Calculated properties

| Crystal | System | Method | Remark | Stable charge state q at E_F = E_V (amorphous InGaZn4O7) [e] | Stable defect charge for the Fermi level at the bottom of the conduction band of amorphous InGaZn4O7 [e] |
|---|---|---|---|---|---|
| complex of one oxygen vacancy and 2 hydrogen atoms near the a-Al2O3/a-InGaZn4O7 interface | a-Al2O3 side of interface 1, d = 0.1 Å | DFT-r2SCAN | one site in one model; shallow levels aren't counted; the passivant doesn't stay bonded at the defect | 4 | 2 |
| S-decorated O vacancy near the interface of amorphous HfO2 on amorphous InGaZn4O7 | a-HfO2 side of interface 1, d = 0.2 Å | HISS | one site in one model; shallow levels aren't counted; includes a wider rearrangement of the stack | 4 | 0.00 |